{"compound": "KB4C2N3", "space_group": "Amm2, orthorhombic", "method": "HSE06 hybrid DFT", "calculated min. direct gap [eV]": 2.65}
{"compound": "Ta2CsO5F", "space_group": "P41212, tetragonal", "method": "HSE06 hybrid DFT", "calculated min. direct gap [eV]": 5.62}
{"compound": "CsAs2Se3", "space_group": "Pnma", "method": "HSE06 hybrid DFT", "calculated min. direct gap [eV]": 2.22}
{"compound": "BeLi3Na3S4", "space_group": "P63mc, hexagonal", "method": "HSE06 hybrid DFT", "calculated min. direct gap [eV]": 4.50}